Computed values

## Ga₂InO₆Sc (space group R3, No. 146), germanium-for-scandium substitution, 1/4 substitution
r²SCAN+rVV10 results
substitutional energy: 7.20 eV

## N₂STi₂ (space group Cmc2₁, No. 36)
MACE-MPA-0 (machine-learned potential) results
bulk modulus: 21 GPa

## HfTiIr2Si4 (space group Pm), Pd substituting for Ir (site 1 of 2), 1 in 8
DFT (PBEsol) results
density of states within about 0.4 eV of the Fermi energy: 0.495 states/eV per atom

## alpha-germanium, neutral vacancy, 32-atom host supercell, chemical potentials taken from the elemental phases
GFN1-xTB (tight binding) results
energy of formation: 1.07 eV
experiment: Ge (diamond cubic, Fd-3m): vacancy formation energy = 2 eV (approximate, charged vacancies, quenching)

## MoNbW (010) surface (space group Fmm2, No. 42), d_slab = 6.8 Å
DFT (PBEsol) results
density of states within about 0.2 eV of the Fermi energy: 1.145 states/eV per atom

## Ga₂InN₃ (space group P3m1, No. 156), magnesium-for-gallium substitution (site 2 of 4), doped with 25% magnesium
DFT (LDA) results
remark: doubtful
total spin magnetic moment of the cell: 0.049 μ_B
largest on-site spin moment: 0.044 μ_B

## ordered KCl₀.₅Br₀.₅ (10-10) surface (space group R-3m, No. 166), d_slab = 3.8 Å
MACE-MPA-0 (machine-learned potential) results
surface energy: 0.27 J m⁻²

## ordered In₀.₅Ga₀.₅Se₀.₅Te₀.₅ (space group R3m, No. 160)
PET-OMAD-S+D3(BJ) (machine-learned potential) results
bulk modulus: 35 GPa

## AlNiZr (space group P-62m, No. 189)
DFT (PBEsol) results
V/N: 15.6 Å^3/atom

## MgNb₂O₉PbSr₂ (space group P-3m1, No. 164)
DFT (PBE) results
crystal density: 6.153 g cm⁻³
average nearest-neighbor distance: 2.148 Å
cell length a: 5.723 Å
c: 7.008 Å
average bond length from Sr to its 12 closest atoms: 2.861 Å
average bond length from Pb to its 12 closest atoms: 2.864 Å

## GeNiPd (010) surface (space group Amm2, No. 38), d_slab = 16.6 Å
DFT (PBE) results
surface energy: 1.50 J m⁻²

## Ge2SiN4 (space group Pm), neutral Ge vacancy (site 1 of 4), 42-atom cell, from the pure elements
DFT (PBE) results
energy of formation: 8.76 eV

## CoPd2Ni (space group Pmm2)
DFT (PBEsol) results
cell length a: 2.636 Å
cell length b: 3.607 Å
c: 5.326 Å
crystal density: 10.84 g cm⁻³
average nearest-neighbor distance: 2.502 Å
closest atom–atom distance: 2.498 Å

## Ga₃Zr, thin (100)-oriented layer, ≈10 Å thick, Ga → Si substitution at the outermost Ga sites
DFT (PBEsol) results
density of states within about 0.2 eV of the Fermi energy: 0.320 states/eV per atom

## C₃Ta₂V (001) surface (space group Immm, No. 71), d_slab = 9.2 Å
MACE-MPA-0 (machine-learned potential) results
surface energy: 2.73 J m⁻²

## ordered InAs₀.₅P₀.₅ (space group P-4m2, No. 115)
optB88-vdW results
bulk modulus: 53 GPa

## ordered CuCl₀.₇₅Br₀.₂₅ (space group P3m1, No. 156), sulfur-for-chlorine substitution (site 3 of 3), 1/12 substitution
PET-MAD-S 1.6 (machine-learned potential) results
substitutional energy: 0.26 eV

## 211 MAX phase AlCTi₂ (11-20) surface, d_slab = 7.7 Å
DFT (PBE) results
average nearest-neighbor distance: 2.224 Å
film thickness (nucleus to nucleus): 6.021 Å
closest atom–atom distance: 2.005 Å

## ordered Hf₀.₅Zr₀.₅PI₀.₅Cl₀.₅, freestanding sheet
DFT (PBEsol) results
alloy formation energy referenced to the corresponding HfZrP₂Cl₂ and HfZrP₂I₂ sheets: 1.329 meV atom⁻¹

## ordered Ge₀.₂₅Si₀.₇₅O₂ (space group Cmmm, No. 65), neutral oxygen-site vacancy (site 3 of 3), 24-atom host supercell, chemical potentials taken from the elemental phases
DFT (r2SCAN) results
remark: doubtful: it includes the strain energy of another functional's geometry
energy of formation: 6.90 eV

## CRuTiV (space group P-3m1, No. 164), neutral titanium-site vacancy, supercell of 32 atoms
DFT (r2SCAN) results
density of states within about 0.4 eV of the Fermi energy: 0.685 states/eV per atom

## rock-salt CsBr (space group Fm-3m), (001) surface, 10.8 Å film
DFT (r2SCAN) results
EA: 0.94 eV

## BrCdI (space group P3m1, No. 156), freestanding sheet, layer count 2
PBE+D3 results
remark: doubtful
IP: 6.54 eV

## ordered Zr₀.₅Ti₀.₅PdSi₂ (space group Pm, No. 6), bismuth-for-silicon substitution (site 1 of 4), 1/16 substitution
DFT (PBEsol) results
substitutional energy: 1.95 eV